Computed values

Crystal  Case  Theory  Distance from the Zr solute to the nearest Ni atom [Å]  Distance from the Zr solute to the nearest Al atom [Å]  Atoms-in-molecules (AIM) charge of the Zr solute atom [e]  Atomic volume of the Zr solute (Voronoi) [Å^3]
Al-substituting Zr at the [001] symmetric tilt Σ5 (210) grain boundary in CsCl-type NiAl  optimal segregation site, A = 0.73 nm² per solute atom  r2SCAN  2.56  2.93  1.47  15.0